DFT results

* ScPt2Si (Cmcm): r2SCAN dω_max/dP 3.4 cm-1/GPa, mode gamma of the highest-energy phonon 1.57, minimum mode Grüneisen parameter γ_min (ω ≥ 50 cm-1) 1.45, bulk modulus 187 GPa
* Ca2MgP2 (Cmc21): r2SCAN dω_max/dP 8.7 cm-1/GPa, mode gamma of the highest-energy phonon 1.24, minimum mode Grüneisen parameter γ_min (ω ≥ 50 cm-1) 0.7, bulk modulus 52 GPa
* tetragonal strontium zinc silicate (Sr2ZnSi2O7) (P-42_1m, no. 113): r2SCAN dω_max/dP 7.8 cm-1/GPa, mode gamma of the highest-energy phonon 0.76, minimum mode Grüneisen parameter γ_min (ω ≥ 50 cm-1) 0.29, bulk modulus 98 GPa
* tetragonal Ba4Hf3S10 (I4/mmm, no. 139): r²SCAN+rVV10 dω_max/dP 7.8 cm-1/GPa, mode gamma of the highest-energy phonon 1.37, minimum mode Grüneisen parameter γ_min (ω ≥ 50 cm-1) 0.2, bulk modulus 72 GPa
* orthorhombic SiS2 (Ibam): r²SCAN+rVV10 dω_max/dP 4.5 cm-1/GPa, mode gamma of the highest-energy phonon 0.09, minimum mode Grüneisen parameter γ_min (ω ≥ 50 cm-1) -0.2, bulk modulus 12 GPa
* trigonal AgNiIrF6 (P-31c, no. 163): r²SCAN+U dω_max/dP 4.9 cm-1/GPa, mode gamma of the highest-energy phonon 0.47, minimum mode Grüneisen parameter γ_min (ω ≥ 50 cm-1) -1.3, bulk modulus 51 GPa
* hexagonal NdNiAl (P-62m, no. 189): r2SCAN dω_max/dP 5.9 cm-1/GPa, mode gamma of the highest-energy phonon 1.60, minimum mode Grüneisen parameter γ_min (ω ≥ 50 cm-1) 0.9, bulk modulus 86 GPa
* rhombohedral ordered Hg0.5Cd0.5Se0.5S0.5 (R3m, no. 160): r²SCAN+rVV10 dω_max/dP 6.6 cm-1/GPa, mode gamma of the highest-energy phonon 1.52, minimum mode Grüneisen parameter γ_min (ω ≥ 50 cm-1) 1.0, bulk modulus 58 GPa
* monoclinic Sr2Ni(SeO3)2Cl2 (P2_1/c, no. 14): r²SCAN+U dω_max/dP 5.7 cm-1/GPa, mode gamma of the highest-energy phonon 0.39, minimum mode Grüneisen parameter γ_min (ω ≥ 50 cm-1) 0.36, bulk modulus 58 GPa
* orthorhombic MgZn2O3 (Imm2, no. 44): r2SCAN dω_max/dP 7.2 cm-1/GPa, mode gamma of the highest-energy phonon 1.85, minimum mode Grüneisen parameter γ_min (ω ≥ 50 cm-1) -0.8, bulk modulus 141 GPa
* Gd2NiO4 (I4/mmm): r²SCAN+U dω_max/dP 8.4 cm-1/GPa, mode gamma of the highest-energy phonon 1.88, minimum mode Grüneisen parameter γ_min (ω ≥ 50 cm-1) 0.78, bulk modulus 172 GPa
* Cr2AlB2 MAB phase: r2SCAN dω_max/dP 4.5 cm-1/GPa, mode gamma of the highest-energy phonon 1.05, minimum mode Grüneisen parameter γ_min (ω ≥ 50 cm-1) 1.05, bulk modulus 205 GPa